monoclinic zirconium(IV) oxide, Ta_Zr by DD-RSH-CAM (remark: spin-orbit coupling matters here, and is left out; less sure for a partly filled d or f shell; a lower state may be missing; this method missed its lab check) -> transition level below conduction band (0/-1) 0.37 eV
amorphous In₃GaZn₂O₈ capped with amorphous Al₂O₃, added F atom (bonded to 2 Al at 1.78 to 1.87 Å with an angle of 132°; 1.8 Å into the amorphous Al2O3 from the interface) at an O vacancy with added F (charge +1; 1.8 Å into the amorphous Al2O3 from the interface) in a stack by HSE06 ΔSCF (remark: atoms' shifts narrowly missed their lab check; one small model of the interface; includes a wider rearrangement of the stack) -> core-level F 1s binding energy (on a scale that puts the mean O 1s line of the amorphous Al2O3 at 531 eV, calibrated to one measured line of each element) 687.00 eV
clean Co(0001) surface, surface Co atom (bonded to 9 Co, and to Cl of the adsorbate; 0.1 Å above the adsorbate-free surface's top heavy atom; one of 5 alike) beside the adsorbed product of the step TiCl4 → TiCl3* + Cl*, at a coverage of 1.19/nm² by RPBE ΔSCF on r2SCAN+rVV10 geometries (remark: its lab check passed, but had no case like this; its calibration, in a metal, may not carry over; the product may have lower forms; about the mean of a spin-split line) -> core-level Co 2p3/2 binding energy (from the Fermi level, calibrated to one measured line) 778.09 eV
thermal ALD of rhodium on (100)-oriented rhodium by sequential exposure to Rh(C₂H₄)₂(acetylacetonate) and N₂H₄, doses: 10 Pa for 2 s then 100 Pa for 10 s, with 5 s purges, acac: acetylacetonate by a mean-field microkinetic model on RPBE//rev-vdW-DF2 (worse than guessing on published processes) (remark: this model missed its lab check; the model has no sink for the precursor's carbon, so any that stays limits growth; no growth of Rh; that may be false, as this functional puts deposition too far uphill) -> net Rh growth per cycle (100 °C) 0.00 atoms/nm², net Rh growth per cycle (200 °C) 0.00 atoms/nm², net Rh growth per cycle (300 °C) 0.00 atoms/nm², net Rh growth per cycle (400 °C) 0.0050 atoms/nm²